Simulation summary

[HSE03] cubic BAs (110) surface, 15.2 Å film: calculated lowest direct bandgap = 2.027 eV; vs measured: bulk BAs (F-43m): smallest direct gap = 4.12 eV (298 K, ellipsometry)
[PBEsol] InGaSbAs (space group R3m): lattice parameter along the a axis = 4.312 angstrom, lattice parameter c = 21.11 angstrom, density ρ = 5.586 g cm⁻³, average distance from each atom to its closest neighbor = 2.553 angstrom, minimum atomic pair distance r_min = 2.465 angstrom
[PBE] TaNb5N6 (10-10) surface (space group P-62m), 4.4 Å film: density of states N(E) averaged over approximately E_F ± 0.2 eV = 0.884 states/eV per atom
[WC] InGa4As5 (space group Imm2), (100) surface, 6.2 Å film: E_vac − E_CBM = 4.66 eV